DFT results

Crystal	Space group	Case	Theory	Result
trigonal InGa3Se2S2	P3m1, #156	under biaxial strain of -2.25% in the (0001) plane	PBE0	computed minimum direct band gap 3.037 eV
orthorhombic Sn3SiGe4	Amm2, #38	uniaxially strained by -0.8% along [001]	GFN1-xTB (tight binding)	energy difference ΔE with respect to the unstrained lattice 0.183 meV atom⁻¹; σ (uniaxial, tension positive) -0.304 GPa
orthorhombic Cr3MoN2	Imm2, #44	-	PBE	formation energy from the elements -0.3 eV atom⁻¹
orthorhombic silica	Ima2, #46	uniaxially strained by +1.5% along [100]	Tersoff (force field)	energy difference ΔE with respect to the unstrained lattice 0.540 meV atom⁻¹; σ (uniaxial, tension positive) 0.637 GPa
Ti2Si3C5	P3m1	-	PBE0	computed minimum direct band gap 2.655 eV
monoclinic CuInF4	C2/m, #12	-	LDA	computed bandgap 0.0 eV
orthorhombic CdV2N2O10	Fdd2, #43	-	PBE+U	cell parameter a 11.48 Å; lattice constant b 15.03 Å; unit-cell edge length c 7.083 Å
hcp aluminum	-	under 4.5 GPa	AM05	density of states within about 0.2 eV of the Fermi energy 0.407 states/eV per atom; average v_F 14.40 10⁵ m/s